Calculated properties

According to r²SCAN+rVV10, α-ZnC2O4·2H2O has a shear modulus G of 17.1 GPa, a Young's modulus of 44.4 GPa, a Poisson's coefficient ν of 0.29, a D_calc of 2.72 g/cm3, a B of 22.5 GPa and a Ranganathan–Ostoja-Starzewski anisotropy index of 5.0.
At the DFT (r2SCAN) level, BaPd2Ga (R-3m) shows a shear modulus G of 19.5 GPa, a Young's modulus of 52.8 GPa, a Poisson's coefficient ν of 0.35, a D_calc of 7.38 g/cm3, a B of 58.5 GPa and a Ranganathan–Ostoja-Starzewski anisotropy index of 0.63.
According to DFT (r2SCAN), AgBiSn2S4 (P2/m) has a shear modulus G of 25.0 GPa, a Young's modulus of 66.4 GPa, a Poisson's coefficient ν of 0.33, a D_calc of 6.07 g/cm3, a B of 63.2 GPa and a Ranganathan–Ostoja-Starzewski anisotropy index of 0.90.
At the DFT (r2SCAN) level, Mg3NiPd2In3 (P-62m) shows a shear modulus G of 32.9 GPa, a Young's modulus of 87.7 GPa, a Poisson's coefficient ν of 0.33, a D_calc of 7.06 g/cm3, a B of 84.1 GPa and a Ranganathan–Ostoja-Starzewski anisotropy index of 0.66.
According to DFT (r2SCAN), La2MgAg4Ga3 (P-4m2) has a shear modulus G of 19.9 GPa, a Young's modulus of 54.8 GPa, a Poisson's coefficient ν of 0.38, a D_calc of 7.20 g/cm3, a B of 73.7 GPa and a Ranganathan–Ostoja-Starzewski anisotropy index of 1.3.
At the DFT (r2SCAN) level, MgHf2Co3 (P4/mmm) shows a shear modulus G of 70.9 GPa, a Young's modulus of 176 GPa, a Poisson's coefficient ν of 0.24, a D_calc of 10 g/cm3, a B of 112 GPa and a Ranganathan–Ostoja-Starzewski anisotropy index of 0.06.
According to DFT (r2SCAN), Ca2Ni3IrAs4 (P-4m2) has a shear modulus G of 44.1 GPa, a Young's modulus of 118 GPa, a Poisson's coefficient ν of 0.33, a D_calc of 7.51 g/cm3, a B of 116 GPa and a Ranganathan–Ostoja-Starzewski anisotropy index of 0.16.
At the DFT (r2SCAN) level, Sr2AuGeSi2 (Fmmm) shows a shear modulus G of 49.3 GPa, a Young's modulus of 118 GPa, a Poisson's coefficient ν of 0.20, a D_calc of 5.77 g/cm3, a B of 63.1 GPa and a Ranganathan–Ostoja-Starzewski anisotropy index of 0.56.
At the DFT (r2SCAN) level, Ta4WGeB2 (I4/mcm) shows a shear modulus G of 179 GPa, a Young's modulus of 438 GPa, a Poisson's coefficient ν of 0.23, a D_calc of 15 g/cm3, a B of 266 GPa and a Ranganathan–Ostoja-Starzewski anisotropy index of 0.10.
According to DFT (r2SCAN), VFe2Pt3 (P4/mmm) has a shear modulus G of 113 GPa, a Young's modulus of 291 GPa, a Poisson's coefficient ν of 0.29, a D_calc of 14.9 g/cm3, a B of 230 GPa and a Ranganathan–Ostoja-Starzewski anisotropy index of 0.65.
At the DFT (r2SCAN) level, SrF3 (Cmcm) shows a shear modulus G of 22.5 GPa, a Young's modulus of 60.4 GPa, a Poisson's coefficient ν of 0.34, a D_calc of 4.18 g/cm3, a B of 61.0 GPa and a Ranganathan–Ostoja-Starzewski anisotropy index of 0.99.
According to DFT (r2SCAN), SrNbVO6 (P3) has a shear modulus G of 43.0 GPa, a Young's modulus of 112 GPa, a Poisson's coefficient ν of 0.30, a D_calc of 4.42 g/cm3, a B of 87.0 GPa and a Ranganathan–Ostoja-Starzewski anisotropy index of 1.6.
According to DFT (r2SCAN), CoAsS (cobalt sulfarsenide) (P213) has a shear modulus G of 120 GPa, a Young's modulus of 281 GPa, a Poisson's coefficient ν of 0.17, a D_calc of 6.41 g/cm3, a B of 142 GPa and a Ranganathan–Ostoja-Starzewski anisotropy index of 0.17. As measured, it has a density of 6330 kg/m³ (cobaltite).
According to DFT (r2SCAN), BaMg2Sn2 (P4/nmm) has a shear modulus G of 27.0 GPa, a Young's modulus of 66.5 GPa, a Poisson's coefficient ν of 0.23, a D_calc of 4.78 g/cm3, a B of 40.9 GPa and a Ranganathan–Ostoja-Starzewski anisotropy index of 0.10.
At the DFT (r2SCAN) level, LaMgZnGe2 (I-4m2) shows a shear modulus G of 36.4 GPa, a Young's modulus of 93.3 GPa, a Poisson's coefficient ν of 0.28, a D_calc of 5.91 g/cm3, a B of 70.5 GPa and a Ranganathan–Ostoja-Starzewski anisotropy index of 0.29.
According to DFT (r2SCAN), TlGe3TaO9 (P-6c2) has a shear modulus G of 37.3 GPa, a Young's modulus of 96.0 GPa, a Poisson's coefficient ν of 0.29, a D_calc of 5.66 g/cm3, a B of 72.9 GPa and a Ranganathan–Ostoja-Starzewski anisotropy index of 0.36.
According to DFT (r2SCAN), SrYRu2Si2 (P4mm) has a shear modulus G of 42.0 GPa, a Young's modulus of 101 GPa, a Poisson's coefficient ν of 0.20, a D_calc of 5.60 g/cm3, a B of 34.8 GPa and a Ranganathan–Ostoja-Starzewski anisotropy index of 4.2.
At the DFT (r2SCAN) level, Pd13Ga5 (C2/m) shows a shear modulus G of 53.3 GPa, a Young's modulus of 145 GPa, a Poisson's coefficient ν of 0.36, a D_calc of 10.9 g/cm3, a B of 168 GPa and a Ranganathan–Ostoja-Starzewski anisotropy index of 0.38.
According to DFT (r2SCAN), RuPtZnAl (F-43m) has a shear modulus G of 109 GPa, a Young's modulus of 280 GPa, a Poisson's coefficient ν of 0.28, a D_calc of 11.9 g/cm3, a B of 215 GPa and a Ranganathan–Ostoja-Starzewski anisotropy index of 0.10.
According to DFT (r2SCAN), RhSnTe (P21/c) has a shear modulus G of 59.3 GPa, a Young's modulus of 149 GPa, a Poisson's coefficient ν of 0.26, a D_calc of 8.55 g/cm3, a B of 101 GPa and a Ranganathan–Ostoja-Starzewski anisotropy index of 0.60.
According to DFT (r2SCAN), MnWN2 (Pbcm) has a shear modulus G of 130 GPa, a Young's modulus of 337 GPa, a Poisson's coefficient ν of 0.29, a D_calc of 10.9 g/cm3, a B of 266 GPa and a Ranganathan–Ostoja-Starzewski anisotropy index of 1.8.
According to r²SCAN+rVV10, YbI2 (P-3m1) has a shear modulus G of 9.1 GPa, a Young's modulus of 22.8 GPa, a Poisson's coefficient ν of 0.25, a D_calc of 6.05 g/cm3, a B of 14.6 GPa and a Ranganathan–Ostoja-Starzewski anisotropy index of 1.2. As measured, YbI2 (P-3m1) has a density of 5.8 g/cm³ (hexagonal).
According to r²SCAN+U, Ag3Ni2F7 (I4/mmm) has a shear modulus G of 19.1 GPa, a Young's modulus of 53.5 GPa, a Poisson's coefficient ν of 0.40, a D_calc of 6.14 g/cm3, a B of 90.4 GPa and a Ranganathan–Ostoja-Starzewski anisotropy index of 5.2.
According to DFT (r2SCAN), Zr2Fe2Ge2C (C2/m) has a shear modulus G of 87.8 GPa, a Young's modulus of 222 GPa, a Poisson's coefficient ν of 0.26, a D_calc of 7.27 g/cm3, a B of 154 GPa and a Ranganathan–Ostoja-Starzewski anisotropy index of 0.59.
According to DFT (r2SCAN), Mg2PSe (R3m) has a shear modulus G of 38.8 GPa, a Young's modulus of 97.6 GPa, a Poisson's coefficient ν of 0.26, a D_calc of 3.35 g/cm3, a B of 67.4 GPa and a Ranganathan–Ostoja-Starzewski anisotropy index of 0.44.
According to DFT (r2SCAN), Rh17S15 (Pm-3m) has a shear modulus G of 77.5 GPa, a Young's modulus of 202 GPa, a Poisson's coefficient ν of 0.31, a D_calc of 7.53 g/cm3, a B of 174 GPa and a Ranganathan–Ostoja-Starzewski anisotropy index of 0.06.
At the DFT (r2SCAN) level, YbZn11 (I41/amd) shows a shear modulus G of 54.3 GPa, a Young's modulus of 135 GPa, a Poisson's coefficient ν of 0.25, a D_calc of 8.08 g/cm3, a B of 89.5 GPa and a Ranganathan–Ostoja-Starzewski anisotropy index of 0.09.
According to r²SCAN+U, Co3(AsO4)2 (cobalt(II) arsenate) (P21/c) has a shear modulus G of 44.9 GPa, a Young's modulus of 118 GPa, a Poisson's coefficient ν of 0.31, a D_calc of 4.89 g/cm3, a B of 103 GPa and a Ranganathan–Ostoja-Starzewski anisotropy index of 0.31. When it is measured, the density is 5.2 g/cm³ (single crystal, X-ray density, X-ray diffraction).
According to r²SCAN+rVV10, BaTbAgTe3 (Cmcm) has a shear modulus G of 20.7 GPa, a Young's modulus of 53.2 GPa, a Poisson's coefficient ν of 0.28, a D_calc of 6.79 g/cm3, a B of 40.5 GPa and a Ranganathan–Ostoja-Starzewski anisotropy index of 1.1.
At the DFT (r2SCAN) level, tetragonal calcium tungstate shows a shear modulus G of 38.4 GPa, a Young's modulus of 100 GPa, a Poisson's coefficient ν of 0.30, a D_calc of 6.14 g/cm3, a B of 84.2 GPa and a Ranganathan–Ostoja-Starzewski anisotropy index of 0.57. Experimentally, CaWO4 (I41/a) has a shear modulus of 37.4 GPa (scheelite, single crystal, 298 K, isotropic average), a Young's modulus of 96 GPa, a Poisson's ratio of 0.31 (tetragonal, 293 K, Hill average of measured adiabatic single-crystal elastic constants), a density of 6.1 g/cm³ (scheelite, specific gravity) and a bulk modulus of 77.28 GPa (tetragonal, 295 K, adiabatic, Hill average of single-crystal elastic constants).
According to DFT (r2SCAN), Sr2MgCu3As4 (P-4m2) has a shear modulus G of 39.2 GPa, a Young's modulus of 99.9 GPa, a Poisson's coefficient ν of 0.27, a D_calc of 5.83 g/cm3, a B of 73.3 GPa and a Ranganathan–Ostoja-Starzewski anisotropy index of 0.24.
According to DFT (r2SCAN), Rb5SbO5 (C2) has a shear modulus G of 12.1 GPa, a Young's modulus of 32.0 GPa, a Poisson's coefficient ν of 0.32, a D_calc of 4.42 g/cm3, a B of 28.5 GPa and a Ranganathan–Ostoja-Starzewski anisotropy index of 1.6.